{"formula": "half-Heusler GaPtTa", "case": "negative charge carriers (e⁻)", "xc": "HSE06 + spin-orbit coupling", "Seebeck coefficient at 900 K and a carrier concentration of 1e+18 cm⁻³ [μV K⁻¹]": -626, "Seebeck coefficient at 900 K and a carrier concentration of 1e+19 cm⁻³ [μV K⁻¹]": -429, "Seebeck coefficient at 900 K and a carrier concentration of 1e+20 cm⁻³ [μV K⁻¹]": -244, "Seebeck coefficient at 900 K and a carrier concentration of 1e+21 cm⁻³ [μV K⁻¹]": -124}
{"formula": "HfBe5", "sg": "P6/mmm", "case": "electrons", "xc": "r²SCAN + spin-orbit coupling", "remark": "The undoped crystal's own electrons and holes change the coefficient by 10 μV/K or more up to 10²¹ per cm³ at 300 K, up to 10²¹ at 600 K and up to 10²¹ at 900 K, and the second set's often at heavier doping and lower temperature too. Those values, of which some even have their sign reversed, hang on the overlap, and on giving electrons and holes the same relaxation time. HSE06 gives these bands no gap", "Seebeck coefficient at 900 K and a carrier concentration of 1e+18 cm⁻³ [μV K⁻¹]": 17, "Seebeck coefficient at 900 K and a carrier concentration of 1e+19 cm⁻³ [μV K⁻¹]": 17, "Seebeck coefficient at 900 K and a carrier concentration of 1e+20 cm⁻³ [μV K⁻¹]": 17, "Seebeck coefficient at 900 K and a carrier concentration of 1e+21 cm⁻³ [μV K⁻¹]": 12}
{"formula": "BaO2", "sg": "C2/c", "case": "holes", "xc": "HSE06 + spin-orbit coupling", "Seebeck coefficient at 900 K and a carrier concentration of 1e+18 cm⁻³ [μV K⁻¹]": 890, "Seebeck coefficient at 900 K and a carrier concentration of 1e+19 cm⁻³ [μV K⁻¹]": 692, "Seebeck coefficient at 900 K and a carrier concentration of 1e+20 cm⁻³ [μV K⁻¹]": 494, "Seebeck coefficient at 900 K and a carrier concentration of 1e+21 cm⁻³ [μV K⁻¹]": 297}
{"formula": "orthorhombic Ga2Se3", "sg": "Imm2", "case": "electrons", "xc": "r²SCAN + spin-orbit coupling", "Seebeck coefficient at 900 K and a carrier concentration of 1e+18 cm⁻³ [μV K⁻¹]": -464, "Seebeck coefficient at 900 K and a carrier concentration of 1e+19 cm⁻³ [μV K⁻¹]": -281, "Seebeck coefficient at 900 K and a carrier concentration of 1e+20 cm⁻³ [μV K⁻¹]": -166}